PET-MAD-S 1.6 (machine-learned potential) predicts that GaAuTi (#187) (remark: doubtful: it relaxed to a cell whose proportions differ from the given one's by over 8%) has a VRH shear modulus G of 49.35 GPa, an E_VRH of 131.3 GPa, an elastic stiffness constant C11 of 226.3 GPa, an elastic stiffness constant C12 of 133.9 GPa, an elastic stiffness constant C13 of 95.24 GPa and an elastic stiffness constant C33 of 132.2 GPa.
PET-OMat-S (machine-learned potential) predicts that Ni5Ti (#65) has a VRH shear modulus G of 82.31 GPa, an E_VRH of 216.2 GPa, a polycrystalline Poisson's ratio ν (Hill average) of 0.313, a longitudinal wave speed c_L in a polycrystal of 6.037 km/s, a polycrystalline shear wave velocity of 3.149 km/s and a θ_D from elastic constants of 466.3 K.